RhPdZnAl in P4mm, +3% uniaxial strain along [110], other dimensions held by rVV10 => calculated energy gap 0.00 eV
TaPd in P4/nmm, +1.5% biaxial strain in the (001) plane by HISS => calculated energy gap 0.00 eV
Sc3Ga2N5 in R3m by DFT-PBEsol => ΔHf -1.19 eV atom⁻¹
AuCoSr2C in P4/mmm by DFT (LDA) => average volume per atom 20.3 A^3/atom
body-centered cubic Pb by WC (remark: doubtful: it includes the strain energy of another functional's geometry) => structural energy difference ΔE relative to the fcc phase 34.10 meV per atom
ZnCuSrBa in R3m, keeping the BaSrPtZn lattice by DFT-r2SCAN (remark: doubtful) => mean carrier speed at the Fermi energy 3.835 10⁵ m/s
BiCa2Sb2 in Immm, biaxial ε∥ = -1.2%, (100) plane by PBEsol+D3(BJ) => N(E) within ~0.2 eV of EF 0.385 states/eV per atom, strain energy per atom 1.606 meV per atom, avg. in-plane stress (+ = tension) -0.814 GPa
SrIrZnCd in Cm by r2SCAN+rVV10 => N(E) within ~0.4 eV of EF 0.474 states/eV per atom, mixing energy relative to SrIrZn2 and SrIrCd2 in the R3m structure 66.04 meV per atom